- Mg2In2Te5 (space group P-3m1): DFT (r2SCAN) computed Kane parameter E_p for the transition across the lowest direct bandgap 1.09 eV, computed absorption onset relative to the band gap 0.49 eV
- tetragonal ZnCN2 (space group I-4m2), element: N: BSE on r2SCAN redshift of the first nitrogen K-edge peak from the conduction band onset by the Bethe-Salpeter equation 1.8 eV, N K-edge linear dichroism 5.141 Mb
- tetragonal CuI (space group P4/nmm): r2SCAN+D4 theoretical density 5.96 g/cc, energy relative to competing phases 32 meV per atom [measured: CuI (marshite, F-43m): density = 5.63 g/cm³]
- ScTeI (space group F-43m): r2SCAN+D4, averaged at 300 K ⟨m_h*⟩ 1.04 m_e
- NaTlO (space group P21/m): r2SCAN+rVV10 V/N 19.1 Å³ per atom
- LiInO2 (space group I41/amd): r2SCAN, averaged at 300 K ⟨m_h*⟩ 1.32 m_e
- tetragonal La2Ge (space group I4/mcm): DFT-PBE largest local moment 0.20 μ_B, magnetization 0.13 T, abs((N_↑ − N_↓)/(N_↑ + N_↓)) at E_F 16 %, min(E_non-FM) − E_FM -1 meV per magnetic atom
- AlGeTe3 (space group R-3): hybrid DFT (HSE06) computed bandgap energy 1.72 eV
- CsAcGeTe4 (space group P21): DFT (r2SCAN) formation energy -1.10 eV/atom
- triclinic ordered In0.5Ga0.5S (space group P-1): r2SCAN+rVV10 theoretical density 4.65 g/cc, cohesive energy 3.65 eV/atom
- Sc2RuAg2 (space group I4/mmm): phonons alone in r2SCAN, at 300 K r2SCAN electron mean free path at 300 K 10.9 nm
- tetragonal Li4PdBi5 (space group P4/mmm): r2SCAN+rVV10 formation energy -0.35 eV/atom
- SrGa2As2 (space group P63/mmc): hybrid DFT (HSE06) computed bandgap energy 0.36 eV
- trigonal BaCd2As2 (space group P-3m1): r2SCAN with spin-orbit coupling r2SCAN spin splitting at the valence band maximum 0.000 meV, α_R (VBM, r2SCAN) 0.00 eV Å, CBM spin splitting (r2SCAN) 0.000 meV, r2SCAN Rashba coefficient α_R at the CBM 0.00 eV Å, valley splitting energy at the top of the valence band with the r2SCAN meta-GGA 0.000 meV
- shandite-type Rh3In2S2: DFT (r2SCAN) phonon-limited resistivity at 300 K along the most conductive direction (r2SCAN) 54.11 uOhm cm
- Sr2IrH4 (space group I4/mmm): DFT (r2SCAN) theoretical density 5.70 g/cc, energy relative to competing phases -4 meV per atom, cohesive energy 3.54 eV/atom, total DOS at the Fermi energy 0.28 per eV per atom